First-principles data

1. amorphous SiO2 with 4.1 OH per nm², reaction O-H* + Hf(NMe2)4 → O-Hf(NMe2)3* + HNMe2 (Hf(NMe2)4 = tetrakis(dimethylamido)hafnium) at a full inhibitor layer of pivalic acid (bound by tBuCOOH + OH* → C5H9O2* + H2O; 2.8 per nm²), less one molecule per cell,, 1.45 nm² cell, gas at 10 Pa: transition-state theory on optB88-vdW//r²SCAN+rVV10 (remark: not checked against measurements; from a constrained structure, not a true saddle; one patch of a glass that a learned potential made; the slab has a lower form; the true top may be higher; with estimated vibrations) activation energy for reaction out of the adsorbed state from the Arrhenius equation at 250 °C 0.43 eV, lg(k/s⁻¹) for the reaction starting from the adsorbed state, 250 °C 5.8, common logarithm of the rate coefficient for the reverse process (per second) at 250 °C -0.4, log10 of the fraction of impinging molecules that react at 250 °C -1.7